Simulation summary

Calculations on tungsten(VI) oxide (WO3) [No. 221] (biaxially strained by +1.6% in the (110) plane) with PET-OMat-S (machine-learned potential) (remark: without LO-TO splitting) yield a highest optical phonon frequency at Γ of 620 cm⁻¹.